Simulation summary

| Formula | Symmetry | Case | Functional | Volume per atom [Å3/atom] |
|---|---|---|---|---|
| Ti6AlSn | P-3m1 | 2 + 2 superlattice | r2SCAN | 17.2 |